Simulation summary

a-HfO2 with a largely disordered Ba3Ta metal gate; r2SCAN (remark: a learned potential made the glass); work function of the metal surface exposed by separating the interface: 2.484 eV; work per unit area to separate the interface without relaxation: 2.989 J m-2
a-Al2O3 with a NiPt metal gate; r2SCAN (remark: a learned potential made the glass); work function of the metal surface exposed by separating the interface: 4.752 eV; work per unit area to separate the interface without relaxation: 1.580 J m-2
a-HfSiO4 with a W3Pb metal gate; r2SCAN (remark: a learned potential made the glass); work function of the metal surface exposed by separating the interface: 4.274 eV; work per unit area to separate the interface without relaxation: 0.233 J m-2
a-HfO2 with a crystalline NbTc metal gate; r2SCAN (remark: a learned potential made the glass); work function of the metal surface exposed by separating the interface: 4.344 eV; work per unit area to separate the interface without relaxation: 3.301 J m-2